1. elpasolite-type K2LiFeF6: r2SCAN+U electron density-of-states effective mass 25 m₀, effective conduction band density of states (300 K) 3.1e+21 cm⁻³, energy distance to the next-lowest conduction band with the same spin orientation 0.00 eV, hole effective mass m_h* 2.9 m₀, valence band DOS mass 4.6 m₀, 300 K effective density of valence-band states N_V 2.5e+20 cm⁻³
2. TlNbV2O8 (Pnma): r²SCAN electron density-of-states effective mass 5.3 m₀, effective conduction band density of states (300 K) 3e+20 cm⁻³, gap to the next-higher conduction band 0.00 eV, hole effective mass m_h* 13 m₀, valence band DOS mass 15 m₀, 300 K effective density of valence-band states N_V 1.5e+21 cm⁻³
3. BaSiTeO6 (P312): r²SCAN electron density-of-states effective mass 0.59 m₀, effective conduction band density of states (300 K) 1.1e+19 cm⁻³, gap to the next-higher conduction band 2.60 eV, hole effective mass m_h* 5.1 m₀, valence band DOS mass 16 m₀, 300 K effective density of valence-band states N_V 1.6e+21 cm⁻³
4. Cu2HgSiSe4 (I-42m): r²SCAN electron density-of-states effective mass 0.064 m₀, effective conduction band density of states (300 K) 4e+17 cm⁻³, gap to the next-higher conduction band 1.76 eV, hole effective mass m_h* 0.77 m₀, valence band DOS mass 1.6 m₀, 300 K effective density of valence-band states N_V 5e+19 cm⁻³
5. Rb2PtSeS (Imm2): r2SCAN+rVV10 electron density-of-states effective mass 2.8 m₀, effective conduction band density of states (300 K) 1.2e+20 cm⁻³, gap to the next-higher conduction band 1.98 eV, hole effective mass m_h* 1.3 m₀, valence band DOS mass 2.5 m₀, 300 K effective density of valence-band states N_V 9.9e+19 cm⁻³
6. RbHgCl2F (P2_1/m): r2SCAN+rVV10 electron density-of-states effective mass 0.56 m₀, effective conduction band density of states (300 K) 1.1e+19 cm⁻³, gap to the next-higher conduction band 0.83 eV, hole effective mass m_h* 3.9 m₀, valence band DOS mass 7.3 m₀, 300 K effective density of valence-band states N_V 5e+20 cm⁻³
7. C4H4Br2CuN8O6 (P21/c): r2SCAN+rVV10 electron density-of-states effective mass 12 m₀, effective conduction band density of states (300 K) 1.1e+21 cm⁻³, energy distance to the next-lowest conduction band with the same spin orientation 0.00 eV, energy separation to the opposite-spin conduction band minimum 0.09 eV, hole effective mass m_h* 12 m₀, valence band DOS mass 5.8 m₀
8. Ba2CaF8 (Cm): r²SCAN electron density-of-states effective mass 15 m₀, effective conduction band density of states (300 K) 1.4e+21 cm⁻³, energy distance to the next-lowest conduction band with the same spin orientation 0.00 eV, hole effective mass m_h* 5.3 m₀, valence band DOS mass 5.0 m₀, 300 K effective density of valence-band states N_V 2.8e+20 cm⁻³
9. Ba2NiRhO6 (Fm-3m): r2SCAN+U electron density-of-states effective mass 10 m₀, effective conduction band density of states (300 K) 8.3e+20 cm⁻³, energy distance to the next-lowest conduction band with the same spin orientation 0.00 eV, hole effective mass m_h* 2.3 m₀, valence band DOS mass 3.0 m₀, 300 K effective density of valence-band states N_V 1.3e+20 cm⁻³
10. LiTa3O8 (P2_1/c): r²SCAN electron density-of-states effective mass 3.8 m₀, effective conduction band density of states (300 K) 1.8e+20 cm⁻³, gap to the next-higher conduction band 0.00 eV, hole effective mass m_h* 3.7 m₀, valence band DOS mass 5.4 m₀, 300 K effective density of valence-band states N_V 3.1e+20 cm⁻³
11. zircon-type lutetium orthovanadate (I4_1/amd): r²SCAN electron density-of-states effective mass 1.2 m₀, effective conduction band density of states (300 K) 3.4e+19 cm⁻³, gap to the next-higher conduction band 0.50 eV, hole effective mass m_h* 5.7 m₀, valence band DOS mass 7.4 m₀, 300 K effective density of valence-band states N_V 5e+20 cm⁻³
12. NaSi2BO6 (C2/c): r²SCAN electron density-of-states effective mass 0.53 m₀, effective conduction band density of states (300 K) 9.8e+18 cm⁻³, gap to the next-higher conduction band 2.40 eV, hole effective mass m_h* 3.0 m₀, valence band DOS mass 3.0 m₀, 300 K effective density of valence-band states N_V 1.3e+20 cm⁻³